Simulation summary

* monoclinic AlGa3Sc2N6 [C2/m], (100) face, 4.5 Å film: HSE06 hybrid DFT mean distance to the nearest neighbour 1.987 Å, distance between the film's outermost nuclei 3.079 Å, shortest distance between two atoms 1.936 Å
* tetragonal CeS2 (cerium disulfide) [P4/nmm], (100) face, 16.0 Å film: r²SCAN+SOC (remark: doubtful: it includes the strain energy of another functional's geometry) surface energy 0.28 J/m²